Within SevenNet-l3i5 (machine-learned potential), TiW2Al2 (space group P4/mbm, No. 127) (remark: doubtful: it relaxed to a cell whose proportions differ from the given one's by over 8%) is found to have a formation energy of 0.1 eV/atom.
LaBi3Mo4N12 (space group C2, No. 5) was studied in optB88-vdW (remark: doubtful: it includes the strain energy of another functional's geometry), where its formation energy equals -0.4 eV/atom.
Within SCAN, Li2BaNb2O7 (space group I4/mmm, No. 139) is found to have a formation energy of -2.9 eV/atom.
Within AM05, Ba2SrZr2PbO9 (space group P-3m1, No. 164) (remark: doubtful: it includes the strain energy of another functional's geometry) is found to have a formation energy of -2.8 eV/atom.
Within r2SCAN+rVV10, Sc4AgNi2Li (space group R-3m, No. 166) is found to have a formation energy of -0.2 eV/atom.
CoPd5 (space group R32, No. 155) was studied in RPA@PBEsol (remark: doubtful: it includes the strain energy of another functional's geometry), where its formation energy equals 0.0 eV/atom.
Hf2ScN (space group R3m, No. 160) was studied in PBEsol, where its formation energy equals -1.0 eV/atom.
Within HSE06, SrCu3 (space group R-3m, No. 166) is found to have a formation energy of -0.1 eV/atom.
UO3 (space group Pm-3m) was studied in HSE06, where its formation energy equals -3.2 eV/atom. Experimentally, it has a formation enthalpy of -1209 kJ/mol (δ, 298.15 K).
Within PBEsol, CsIBr (space group C2/m, No. 12) (C2/m configuration, 100% heteroatomic pairs) is found to have a formation energy of -1.4 eV/atom.
Within r2SCAN, In7Zn5 (space group Pmm2, No. 25) is found to have a formation energy of 0.1 eV/atom.
Within rVV10, Pd2Se3 (space group R-3m) is found to have a formation energy of -0.2 eV/atom.
Cr4AgHgSe8 (space group F-43m) was studied in TPSS (remark: doubtful: it includes the strain energy of another functional's geometry), where its formation energy equals -0.5 eV/atom.
Within PBEsol, Cu2HgSnS4 (space group Aem2, No. 39) is found to have a formation energy of -0.3 eV/atom.
CuNi5Zn2 (space group I4/mmm) was studied in r2SCAN+rVV10 (remark: doubtful: it includes the strain energy of another functional's geometry), where its formation energy equals -0.1 eV/atom.
Within HSE06, VNi5 (space group C2/m) is found to have a formation energy of 0.0 eV/atom.
SnGeSi4 (space group P3m1, No. 156) was studied in r2SCAN, where its formation energy equals 0.1 eV/atom.
Within rVV10, BaCd2 (space group Imma, No. 74) (remark: doubtful: it includes the strain energy of another functional's geometry) is found to have a formation energy of -0.4 eV/atom.
CoRh (space group P4/nmm, No. 129) was studied in LDA, where its formation energy equals 0.1 eV/atom.
Within MS-B86bl, NiPtCu6 (space group P4/mmm) (remark: doubtful: it includes the strain energy of another functional's geometry) is found to have a formation energy of 0.0 eV/atom.
Within r2SCAN, HgGe2SnSe4 (space group Cmmm, No. 65) is found to have a formation energy of -0.2 eV/atom.
V2RhPt (space group P4/mmm, No. 123) was studied in optB88-vdW (remark: doubtful: it includes the strain energy of another functional's geometry), where its formation energy equals -0.5 eV/atom.
Within SCAN+rVV10, LaTiP2 (space group R-3m, No. 166) (remark: doubtful: it includes the strain energy of another functional's geometry) is found to have a formation energy of -1.4 eV/atom.
Within r2SCAN, Zr6O3N (space group R32, No. 155) (R32 configuration, 50% heteroatomic pairs) is found to have a formation energy of -2.2 eV/atom.